First-principles data

rhombohedral Sb₂Se₂S in No. 166 by r²SCAN+rVV10 => mass density 5.50 g/cm3, formation energy with respect to competing phases 24 meV atom⁻¹, energy of cohesion 3.09 eV atom⁻¹
YHf2N3 in I4/mmm by r²SCAN => mass density 10.84 g/cm3, formation energy with respect to competing phases 82 meV atom⁻¹, energy of cohesion 7.08 eV atom⁻¹, Fermi-level density of states 0.23 per eV per atom
monoclinic GaInCs₂Te₄ in No. 15 by r²SCAN+rVV10 => mass density 4.86 g/cm3, formation energy with respect to competing phases 4 meV atom⁻¹, energy of cohesion 3.06 eV atom⁻¹
WSeS in P-6m2 by r²SCAN+rVV10 => mass density 8.44 g/cm3, formation energy with respect to competing phases 13 meV atom⁻¹, energy of cohesion 5.48 eV atom⁻¹